Calculated properties

Cr1 Pd15 Zn4 (P4/mmm, tetragonal) by DFT (r2SCAN) -> volume 14.6 Å³/atom
K2YGaCl6 (R3) by r2SCAN+rVV10 -> volume 30.4 Å³/atom